We ran DFT-HSE06 on a Si3≡C• dangling bond near the SiO$_2$/4H-SiC polar-face interfaces, model 3 (0.9 Å into the 4H-SiC from interface 2, the C face, (000-1), of 4H-SiC against SiO2) (remark: one site in one model; this method missed its lab check) and found that its C$\bar{1}$3 Fermi contact hyperfine constant A$_{iso}$ of the most spin-polarized atom, charge state 0 is 98.2 MHz.